BaCr2O8Rb2 (R-3m), single Ba ↔ Rb site swap, charge: 0 by r²SCAN => antisite pair formation energy (nearby sites) 0.27 eV
NiV2O6 (P-1) by r²SCAN+U => magnetic moment per atom 0.2 μB/atom
BaCuSi2P3 (P21/m), (001) surface, ending in Ba over 2 P, from the bulk band edges by r²SCAN => electron affinity 1.2 eV
AlGeO3 (P-31m), sulfur-for-oxygen substitution, Δμ at the growth limit of lowest defect ΔHf by r²SCAN with HSE06 band edges (remark: further charges may be stable) => formation energy for EF in the middle of the band gap 1.85 eV
Al2GaP3 (Cc), silicon-for-aluminum substitution, 4a position with (x, y, z) = (0.5, 0.08, 0.5) by r²SCAN with HSE06 band edges => (0/+) donor level above the valence band 2.24 eV, (0/+) donor level below the conduction band 0.05 eV
BaFGaO4Sr2 (I4/mcm), (101) face, terminated by half a layer of O2F, with Sr beneath by r²SCAN => E_surf 1.0 J m-2
bixbyite In2O3 (Ia-3), P_i diffusion, charge state +5 by r²SCAN (remark: r2SCAN's barrier changed by -0.57 eV from the smaller supercell to the larger, so it may not be converged in the cell's size) => energy barrier for three-dimensional migration 1.99 eV
BaSrO (75.4% Ba) (Fm-3m), random mixed crystal by r²SCAN => average Ba–O bond length 2.75 Å, average Sr–O bond length 2.65 Å
NiO4Sr2 (Fd-3m) by r²SCAN => magnetic moment per atom 0.6 μB/atom
baddeleyite-type HfO2, carbon–carbon complex (C_O–C_O) by HSE (remark: C_O–C_O(+6) may not be converged; a level of C_O–C_O may be missing) => μ_spin(q = +6) 0 μ_B
Sc2TeO6 (P42/mnm), N on O's site, site 8j at 0.31 0.31 0.35 by HSE => (0/+) donor level above the valence band 0.71 eV, (0/+) donor level below the conduction band 3.63 eV, (-/0) acceptor level above the valence band 2.19 eV, (-/0) acceptor level below the conduction band 2.16 eV
wurtzite AlN, beryllium–hydrogen complex (Be_Al–H_i) by r²SCAN => complex binding energy for Be_Al^- + H_i^+ → (Be_Al–H_i)^0 (positive = bound) 1.92 eV, complex binding energy for Be_Al^- + H_i^- → (Be_Al–H_i)^2- (positive = bound) -0.48 eV